Computed values

Crystal; Symmetry; System; Method; Remark; Net spin moment of the cell [μB]; Largest spin moment on one atom [μB]
GaAl6P3As4; Imm2; neutral Ga on the As site (Ga_As) (site 4 of 4), 28-atom simulation cell; r2SCAN; doubtful: the moment doesn't fit the electron count, so bands are partly filled on this k-mesh; 1; 0.190